Computed values

Q: What does r2SCAN give for CaHgCdF6 in P4_2nm, #102?
A: The distance to the next valence band is 0.00 eV.

Q: What does r2SCAN+rVV10 give for C6H10N18O4 in P2_1/c, #14?
A: The nearest neighbours (H–N) is 1.02 Å, the nearest neighbours (O–N) is 1.22 Å, the nearest neighbours (C–N) is 1.32 Å and the nearest neighbours (N–N) is 1.32 Å.

Task: estimate the r2SCAN result for SrNi5P3 in Cmcm, #63.
Answer: colour CIELAB (L*) 79, colour CIELAB (a*) -3, colour CIELAB (b*) 9 and colour CIELAB (C*) 10

Task: estimate the r2SCAN result for Mn2Pt4Cu3 in C2/m.
Answer: states at the Fermi level 0.34 per eV per atom

Q: What does r2SCAN+U give for Pu2O3 (diplutonium trioxide) in Ia-3, #206?
A: The mean Bader charge (Pu) is 2.06 e and the mean Bader charge (O) is -1.37 e.

Task: estimate the r2SCAN result for Y4Fe3Al16 in P4/mmm, #123.
Answer: mean Bader basin volume (Y) 15.6 Å³, mean Bader basin volume (Fe) 27.9 Å³ and mean Bader basin volume (Al) 16.4 Å³

Task: estimate the r2SCAN+rVV10 result for Tl2PmP2S7 in C2/m.
Answer: electron mass (along b) 0.58 m_e, electron mass (at 3° from the normal to the ab plane) 1.3 m_e and electron mass (at 3° from a) 4.6 m_e

Task: estimate the r2SCAN result for ZrTaAs in Pnma, #62.
Answer: bulk modulus 174 GPa

Q: What does HSE06 give for YCuS2 in P3m1, #156?
A: The theoretical least direct gap is 3.04 eV and the theoretical band gap with spin-orbit coupling is 2.33 eV.

Task: estimate the r2SCAN result for BaAc2BeS5 in I4/mcm, #140.
Answer: theoretical band gap 2.68 eV

Task: estimate the r2SCAN result for Ta8Pt in Fmmm, #69.
Answer: theoretical band gap 0.00 eV

Task: estimate the r2SCAN result for Ca3Ni2In5 in P4/mbm, #127.
Answer: width of hyperbolic range 0.00 eV and mean interband ε2 from 800 to 2500 nm 41

Task: estimate the r2SCAN result for Hf3TiCr8 in P3m1.
Answer: nearest neighbours (Cr–Cr) 2.46 Å, nearest neighbours (Hf–Cr) 2.83 Å and nearest neighbours (Ti–Cr) 2.84 Å

Task: estimate the r2SCAN result for Ca2NiRh3Sn4 in P-4m2.
Answer: electrons per atom (filled shells, Ni 3d) 9.0, band centre from the Fermi level (filled shells, Ni 3d) -1.68 eV, electrons per atom (filled shells, Rh 4d) 8.6, band centre from the Fermi level (filled shells, Rh 4d) -2.45 eV, electrons per atom (filled shells, Sn 5s) 1.4 and band centre from the Fermi level (filled shells, Sn 5s) -7.90 eV

Task: estimate the r2SCAN result for the 99Ru Mössbauer spectrum of Ra2InRuO6 in Fm-3m, #225.
Answer: isomer shift against Ru metal (Ru) -0.04 mm/s, quadrupole coupling (Ru) 0.00 mm/s, field gradient Vzz (Ru) 0.028 ×10²¹ V/m² and field gradient's asymmetry (Ru) 0.00

Q: What does r2SCAN give for ordered ScGa2.5Al0.5 in Pbam, #55?
A: The shear modulus is 51.0 GPa, the Young's modulus is 127 GPa, the Poisson ratio is 0.25, the density is 5.73 g/cm³, the hydrostatic bulk modulus is 84.5 GPa and the universal anisotropy index is 0.05.

Q: What does r2SCAN+rVV10 give for CsCuWS4 in P21/m?
A: The field gradient Vzz (Cs) is -1.28 ×10²¹ V/m², the field gradient's asymmetry (Cs) is 0.01, the quadrupole coupling size (Cs) is 0.106 MHz, the highest NQR line (Cs) is 0.023 MHz, the field gradient Vzz (Cu) is -1.57 ×10²¹ V/m² and the field gradient's asymmetry (Cu) is 0.29.

Q: What does r2SCAN+rVV10 give for YIn2GaI6 in R3, #146?
A: The electrons per atom (filled shells, Ga 4p) is 1.1, the electrons per atom (filled shells, I 5p) is 5.3 and the band centre from the valence band top (filled shells, I 5p) is -2.17 eV.

Q: What does GW (G₀W₀@r2SCAN) give for Sr2La2CoW2O12 in R-3m, #166?
A: The theoretical band gap is 1.90 eV.

Task: estimate the r2SCAN result for Ta4Mn3Co in Pmmm, #47.
Answer: energy of formation -0.14 eV/atom

Task: estimate the r2SCAN+rVV10 result for MgTc2O8 in P-3m1, #164.
Answer: volume 15.2 Å³/atom

Task: estimate the r2SCAN result for Ca2RhPd3Ga4 in P-4m2, #115.
Answer: electrons per atom (filled shells, Rh 4d) 8.5, band centre from the Fermi level (filled shells, Rh 4d) -2.42 eV, electrons per atom (filled shells, Pd 4d) 9.3, band centre from the Fermi level (filled shells, Pd 4d) -3.63 eV, electrons per atom (filled shells, Ga 4s) 1.3 and band centre from the Fermi level (filled shells, Ga 4s) -6.63 eV

Task: estimate the r2SCAN result for the 155Gd Mössbauer spectrum of GdCo4B4 in P4_2/nmc, #137.
Answer: isomer shift against a source in SmPd3 (Gd) 0.44 mm/s, quadrupole coupling (Gd) -2.63 mm/s, field gradient Vzz (Gd) -5.97 ×10²¹ V/m² and field gradient's asymmetry (Gd) 0.00

Task: estimate the r2SCAN result for RuO(SO4) in C2/c, #15.
Answer: electrons per atom (filled shells, Ru 4d) 6.0, band centre from the valence band top (filled shells, Ru 4d) -3.31 eV, electrons per atom (filled shells, S 3p) 1.2, band centre from the valence band top (filled shells, S 3p) -8.17 eV, electrons per atom (filled shells, O 2p) 4.8 and band centre from the valence band top (filled shells, O 2p) -4.84 eV